DFT results

1. TiSi$_2$O$_6$ (C2, monoclinic), shear strain of +5.4% between the [001] and [010] directions: DFT-r2SCAN (remark: doubtful) hole mass (harmonic mean over directions) 2.286 m_e
2. tetragonal ZrO$_2$, shear strain of +1.5% between the [100] and [001] directions: vdW-DF (remark: doubtful) hole mass (harmonic mean over directions) 1.338 m_e
3. hexaiodobenzene (C$_6$I$_6$): r²SCAN+D4+SOC hole mass (harmonic mean over directions) 1.783 m_e
4. HfO$_2$ (P3$_1$21, trigonal): GLLB-SC (remark: doubtful) hole mass (harmonic mean over directions) 2.636 m_e
5. Mg$_3$Cd$_2$S$_3$Se$_2$ (Imm2, orthorhombic), under biaxial strain of +1.6% in the (010) plane: BEEF-vdW (remark: doubtful) hole mass (harmonic mean over directions) 0.522 m_e
6. Hf2ZrTiO8 (Pm), +3% uniaxial strain along [001]: DFT-PBEsol hole mass (harmonic mean over directions) 2.861 m_e, energy relative to the unstrained cell 2.256 meV/atom, uniaxial stress, positive in tension 1.321 GPa
7. C10H6Se2 (P-1): r²SCAN+D3(BJ) hole mass (harmonic mean over directions) 2.099 m_e
8. SbSe$_2$ (C2/m, monoclinic), under biaxial strain of -2% in the (001) plane: rVV10 hole mass (harmonic mean over directions) 0.232 m_e, energy relative to the unstrained cell 6.163 meV/atom, mean in-plane stress, positive in tension -1.703 GPa
9. Sr$_3$As$_2$ (R-3c, rhombohedral): TASK (remark: doubtful) hole mass (harmonic mean over directions) 1.500 m_e
10. HgCd$_2$Mg$_2$Te$_5$ (Cm, monoclinic), under biaxial strain of -2% in the (001) plane: DFT-PBEsol hole mass (harmonic mean over directions) 0.210 m_e, energy relative to the unstrained cell 4.252 meV/atom, mean in-plane stress, positive in tension -0.974 GPa
11. GaScB$_2$O$_6$ (R-3, rhombohedral), lattice parameters set to LuScB$_2$O$_6$ values: DFT-r2SCAN (remark: doubtful) hole mass (harmonic mean over directions) 2.201 m_e
12. Mg$_2$GeSiN$_4$ (I-42m, tetragonal): DFT-r2SCAN hole mass (harmonic mean over directions) 1.434 m_e
13. Rb4ZrTiP4 (I222): DFT-PBEsol hole mass (harmonic mean over directions) 0.352 m_e, shear modulus (Hill average) 8.79 GPa, Young's modulus (Hill average) 23.49 GPa, Poisson's ratio (Hill average) 0.336, longitudinal speed of sound in a polycrystal 3.381 km/s
14. Bi$_2$SO$_6$ (Cmce, orthorhombic): DFT-PBEsol hole mass (harmonic mean over directions) 1.202 m_e, median energy of the optical transitions 5.781 eV
15. ZnKRbSe (F-43m, cubic): DFT-r2SCAN hole mass (harmonic mean over directions) 0.653 m_e, shear modulus (Hill average) 9.80 GPa, Young's modulus (Hill average) 24.87 GPa, elastic constant C11 27.06 GPa, elastic constant C12 13.33 GPa
16. C$_{10}$H$_{14}$MgN$_4$O$_8$ (P-1, triclinic), under 3 GPa pressure: rVV10 (remark: doubtful) hole mass (harmonic mean over directions) 6.386 m_e
17. K$_2$CaSe$_2$ (P-3m1, trigonal), under biaxial strain of -0.8% in the (10-10) plane: GLLB-SC (remark: doubtful) hole mass (harmonic mean over directions) 3.248 m_e
18. Zr3TiO8 (P-43m), at 5 GPa: TM hole mass (harmonic mean over directions) 2.279 m_e
19. monoclinic NbYO$_4$: DFT-r2SCAN hole mass (harmonic mean over directions) 1.823 m_e, shear modulus (Hill average) 63.46 GPa, Young's modulus (Hill average) 166.9 GPa, Poisson's ratio (Hill average) 0.315, longitudinal speed of sound in a polycrystal 6.524 km/s
20. WMoTl$_2$CaO$_8$ (R3m, rhombohedral): GAM hole mass (harmonic mean over directions) 1.313 m_e
21. Pb$_3$ZnO$_4$ (Amm2, orthorhombic): mBJ (remark: doubtful) hole mass (harmonic mean over directions) 2.334 m_e
22. FePb$_2$H$_6$ (Fm-3m, cubic): DFT (LDA) hole mass (harmonic mean over directions) 0.419 m_e, shear modulus (Hill average) 11.58 GPa, Young's modulus (Hill average) 32.70 GPa, elastic constant C11 107.1 GPa, elastic constant C12 39.58 GPa
23. In$_3$AsS$_3$ (Cm, monoclinic): DFT-r2SCAN (remark: doubtful) hole mass (harmonic mean over directions) 0.698 m_e
24. ZnCdMg$_2$Te$_4$ (I-42m, tetragonal), under biaxial strain of -2% in the (001) plane: DFT-r2SCAN hole mass (harmonic mean over directions) 0.352 m_e, energy relative to the unstrained cell 4.053 meV/atom, mean in-plane stress, positive in tension -0.964 GPa